| crystal | system | method | remark | result |
|---|---|---|---|---|
| interstitial Ag near the interface of amorphous Al2O3 on amorphous InGaZn4O7 | 0.1 Å into the amorphous InGaZn4O7 from interface 1, bonded to 4 O at charge +3, bonded to 4 O + 1 Zn at charge +1 | TASK | one site in one model; one charge is only metastable; the glass itself may hold the carrier; includes a wider rearrangement of the stack; the defect moves or rebonds away from this site; not converged with the cell's size; its depth differs with its charge | Fermi level above the amorphous InGaZn4O7 VBM at which charge states +2 and +1 have equal formation energy -0.16 eV |
| substitutional carbon (C_O) near the interface in an amorphous HfO2-on-InGaZn4O7 stack, both layers amorphous | within non-crystalline HfO2, 0.2 Å from interface no. 1 | HSE06 hybrid DFT | one site in one model; includes a wider rearrangement of the stack; an unsure charge correction; its depth differs with its charge; this method missed its lab check | Fermi level above the amorphous InGaZn4O7 VBM at which charge states +6 and +4 have equal formation energy 2.26 eV |